Calculated properties

According to harmonic transition-state theory on optB88-vdW//rev-vdW-DF2, CH3C(C)C(CH)CH2* + O* → CH3C(C)C(C)CH2* + OH* on Ru(10-15) (remark: the same calculation in rev-vdW-DF2 missed its lab check on barriers) has a log10 of the site-normalized forward rate constant in s⁻¹ at unit coverages, 200 °C of -1.1, a log10 of the site-normalized forward rate constant in s⁻¹ at unit coverages, 300 °C of 1.3, a log10 of the site-normalized forward rate constant in s⁻¹ at unit coverages, 400 °C of 3.0 and a log10 of the reverse rate constant in s⁻¹ at 300 °C, per site at unit coverages of -2.6.
According to harmonic transition-state theory on rev-vdW-DF2, the dissociation of adsorbed SiHF into adsorbed SiF and H on Ir(111) (remark: this method missed its lab check on barriers; the saddle is mainly another motion than the bond's breaking) has a log10 k_fwd (s⁻¹) at 200 °C of 12.0, a log10 k_fwd (s⁻¹) at 300 °C of 12.1, a log10 k_fwd (s⁻¹) at 400 °C of 12.1 and a log10 of the reverse rate constant in s⁻¹ at 300 °C, per site at unit coverages of 4.5.